Calculated properties

Q: What does HSE06 hybrid DFT give for Hf2GaSb3 (space group P-4m2) (at 1.5 GPa)?
A: The minimum optical phonon frequency ω_min at the Γ point (imaginary modes negative) is 80.72 cm⁻¹.